Task: estimate the r²SCAN+rVV10 result for orthorhombic AgCuS(100) on top of orthorhombic La3TaO7(110).
Answer: work of separation W_sep 1.03 J/m^2, shortest interatomic distance across the interface 1.86 Å and interface dipole (ID) 2.70 eV

Task: estimate the r²SCAN+rVV10 result for cubic Ir(100) on top of rhombohedral As(0001).
Answer: work of separation W_sep 2.74 J/m^2, shortest interatomic distance across the interface 2.36 Å and contact potential difference Φ(Ir) − Φ(As) 1.31 eV

Task: estimate the r²SCAN+rVV10 result for body-centered cubic Na(110) on top of cubic TiPtGe(110).
Answer: shortest interatomic distance across the interface 2.94 Å and interface dipole (ID) -1.51 eV

Q: What does r²SCAN+rVV10 give for α-Ta(110) on top of orthorhombic PbO(100) (remark: this method failed a lab check: work of separation)?
A: The work of separation W_sep is 0.909 J/m^2.

Task: estimate the r²SCAN+rVV10 with HSE06 band edges result for monolayer MoS2 stacked on monolayer CdPSe3 (remark: this method failed a lab check: barrier for holes).
Answer: hole barrier from CdPSe3 into MoS2 -0.0146 eV

Q: What does r²SCAN give for a (103)-oriented surface of SrAu2Al2 intermetallic [I4/mmm, No. 139]?
A: The work function Φ is 3.63 eV.

Q: What does r²SCAN+rVV10 with HSE06 band edges give for tetragonal Mo2N(001)/cubic ZnGa2O4(100) (remark: this method failed a lab check: a barrier's change between two metals on one substrate)?
A: The ΦBn is 0.911 eV and the ΦBp is 3.51 eV.

Q: What does r²SCAN+rVV10 with HSE06 band edges give for F-43m GaP(110) on C2/m Y2Si2O7(110)?
A: The hole barrier from GaP into Y2Si2O7 is 3.02 eV and the electron barrier from Y2Si2O7 into GaP is -1.38 eV.

Q: What does r²SCAN give for the amorphous ZrO2/ZrSi interface (remark: a learned potential made the glass; this method failed a lab check: effective work function on HfO₂)?
A: The effective workfunction Φ_eff is 3.74 eV.

Q: What does r²SCAN+rVV10 with HSE06 band edges give for the rhombohedral In6WO12(12-3-1)/tetragonal AgAlS2(110) heterojunction?
A: The hole barrier from In6WO12 into AgAlS2 is -1.63 eV and the electron barrier from AgAlS2 into In6WO12 is -1.10 eV.

Q: What does r²SCAN+rVV10 with HSE06 band edges give for I-4 Hg2GeSe4(001) on Pmc21 InGaN2(100) [wurtzite (11-20)]?
A: The hole barrier from Hg2GeSe4 into InGaN2 is -0.566 eV and the electron barrier from InGaN2 into Hg2GeSe4 is -1.04 eV.

Task: estimate the HSE06 with r²SCAN's spin-orbit shift result for monolayer Mo0.25W0.75Te2 stacked on monolayer PtSeTe.
Answer: calculated bandgap of PtSeTe 1.13 eV and calculated bandgap of Mo0.25W0.75Te2 1.22 eV